{"compound": "amorphous SiO2 surface with 4.1 OH groups per nm²", "system": "band of the O-H stretch of hydrogen-bonded OH bonded to Ru and Si (one mode per cell) at the reacting site before the step O-H* + O-Ru(C5H5)* → (O)2Ru* + CpH (earlier: RuCp2 binds at O-H and loses Cp as CpH), 1.5 nm² surface cell", "method": "r2SCAN+rVV10", "remark": "not checked against measurements; one small patch, and a learned potential made the glass", "IR band intensity per simulation cell (electric field along the surface normal) [km/mol]": 2.4}
{"compound": "(0001) face of beta-Si3N4 carrying 6.0 NH2 sites and 6.0 NH sites per nm²", "system": "band of the scissor of NH2 bonded to Hf and Si (one mode per cell) at the reacting site after the step N-Hf(NH2)(NEtMe)2* + NH3 → N-Hf(NH2)2(NEtMe)* + HNEtMe (earlier: Hf(NEtMe)4 binds at N-H and loses NEtMe as HNEtMe, then NH3 replaces the grafted group's NEtMe with NH2, releasing HNEtMe), 1.5 nm² surface cell", "method": "PBEsol", "remark": "not checked against measurements; the product may have lower forms", "IR band intensity per simulation cell (electric field along the surface normal) [km/mol]": 4.2}
{"compound": "Si(001)-(2×1) surface covered with adsorbed chlorine", "system": "band of the rock of GeH3 bonded to Ge (2 modes per cell) at the reacting site after the step GeH4(g) + Cl* → GeH3* + HCl(g) (at a surface Ge atom next to Si), 2.4 nm² surface cell", "method": "r2SCAN+rVV10", "remark": "not checked against measurements; the product may have lower forms", "IR band intensity per simulation cell (electric field along the surface normal) [km/mol]": 0.1}